{"formula": "InCu5Sb", "sg": "P4/mmm", "xc": "r²SCAN", "density [g/cm³]": 8.509, "mean distance to the nearest neighbour [Å]": 2.661, "lattice constant a [Å]": 3.764, "lattice constant c [Å]": 7.637, "mean distance from the Cu site to its first shell of neighbours [Å]": 2.679}
{"formula": "Zn4AgInLa6", "sg": "I4/mmm", "case": "+2.4% [001] uniaxial strain", "xc": "r²SCAN", "remark": "without LO-TO splitting", "highest zone-center phonon frequency [cm-1]": 129}
{"formula": "Cu5Sr", "sg": "F-43m", "xc": "GGA-PBEsol", "formation energy [eV/atom]": 0.08}
{"formula": "TiZr5", "sg": "C2/m", "xc": "GGA-PBEsol", "remark": "without LO-TO splitting", "highest zone-center phonon frequency [cm-1]": 179}
{"formula": "ordered Cd0.25Zn0.75S0.5Te0.5", "sg": "R3m", "xc": "GGA-PBEsol", "elastic constant C44 [GPa]": 18.04, "Poisson's ratio (Hill average)": 0.326, "longitudinal speed of sound in a polycrystal [km/s]": 3.995, "transverse speed of sound in a polycrystal [km/s]": 2.028, "elastic Debye temperature [K]": 232.3}
{"formula": "AgNaTe", "sg": "F-43m", "xc": "GGA-PBEsol", "lowest optical phonon at the zone centre (negative if imaginary) [cm⁻¹]": 76.75}
{"formula": "Sc2Ag2C", "sg": "R-3m", "xc": "GGA-PBEsol", "elastic constant C33 [GPa]": 162.1, "elastic constant C44 [GPa]": 42.63, "Drude plasma energy (mean over directions) [eV]": 3.239, "Drude plasma energy (in the basal plane) [eV]": 3.660, "Drude plasma energy (along c) [eV]": 2.162, "resistivity times mean free path, ρλ (mean over directions) [10⁻¹⁶ Ω m²]": 18.27}
{"formula": "ordered Mg0.75Zn0.25Se0.25Te0.75", "sg": "Cm", "xc": "r²SCAN", "volume [Å³/atom]": 30.6}
{"formula": "SnSi8C", "sg": "R3m", "xc": "HSE", "density of states within about 0.2 eV of the Fermi level [states/eV per atom]": 0.079}
{"formula": "NiZrGe2", "sg": "P4/nmm", "xc": "r²SCAN", "density [g/cm³]": 7.581, "mean distance to the nearest neighbour [Å]": 2.560, "lattice constant a [Å]": 3.796, "lattice constant c [Å]": 8.975, "mean distance from the Ni site to its 4 nearest neighbours [Å]": 2.364}
{"formula": "Lu2MgN", "sg": "P63/mmc", "case": "keeping the MgSc2N lattice", "xc": "TASK", "computed band gap [eV]": 0.00}
{"formula": "RhKO2", "sg": "R-3m", "xc": "GGA-PBEsol", "lowest optical phonon at the zone centre (negative if imaginary) [cm⁻¹]": 139.1, "mean lattice thermal conductivity at 300 K [W/(m K)]": 35.90, "lattice thermal conductivity across the c axis at 300 K [W/(m K)]": 48.49, "mean lattice thermal conductivity at 300 K with a single isotope of each element [W/(m K)]": 37.20}
{"formula": "Au4InSn3", "sg": "Pmm2", "xc": "optPBE-vdW", "formation energy [eV/atom]": -0.18}
{"formula": "SbSO", "sg": "I4/mmm", "case": "uniaxial [110] strain of +2%, laterally clamped", "xc": "HISS", "lowest optical phonon at the zone centre (negative if imaginary) [cm⁻¹]": -160.9}
{"formula": "TaAg2", "sg": "Cmcm", "xc": "HSE", "density of states within about 0.2 eV of the Fermi level [states/eV per atom]": 0.401}
{"formula": "C2MgN2S2", "sg": "P21/c", "xc": "OFR2", "mean electron effective mass [m_e]": 1.23}